## polar o-phase (Pca21) HfO2 (111) film with 4 layers of metal ions and vacuum on both sides, polar axis c, with 1 × (F⁻ added on the positive face and O replaced by F on the negative face) per 45 Å² cell
LDA on r2SCAN+rVV10 geometries results
remark: not checked against measurements
surface energy γ (mean of both faces, relative to the crystal and free HF and H2O at 0 K): 1.0 J/m2
total energy referenced to the monoclinic (P21/c) bulk crystal and isolated HF and H2O at T = 0 K: 412.5 meV per cation
energy of the parent bulk crystal relative to the bulk monoclinic (P21/c) phase: 48.6 meV per cation
reaction energy per pair of surface charges added to the bare film, consuming HF and releasing H2O (negative = favorable): -3.331 eV
vacuum level difference between the polar faces (positive minus negative): 0.51 eV